DFT results

crystal, symmetry, case, method, vacuum work function [eV]
orthorhombic ordered Zr₁.₅Ti₀.₅Bi(101) surface, #71, Zr termination above Ti, r2SCAN meta-GGA, 3.33
Y8SiSe4S3, R-3m, "(01-12) surface, ending in Y4SiSe2S over 2 Y", r2SCAN meta-GGA, 2.76
tetragonal AgCu₅BaP₂(100) surface, #123, BaCu₂Ag termination above Cu₃P₂, r2SCAN meta-GGA, 3.25
SrCoGa4, Pmma, "(100) surface, ending in Ga over SrCoGa", r2SCAN meta-GGA, 3.86
orthorhombic Zr₃SiC(001) surface, #63, Zr termination above C, r2SCAN meta-GGA, 3.38
orthorhombic GaHf₃N(001) surface, #63, Hf termination above N, r2SCAN meta-GGA, 3.54
tetragonal InNi₄Sr₂Sb₃(001) surface, #115, Ni termination above InSb, r2SCAN meta-GGA, 4.23
orthorhombic Ga₉Pd₂Yb₃(100) surface, #71, Ga9Pd2Yb3 termination above Ga9Pd2Yb3, r2SCAN meta-GGA, 4.07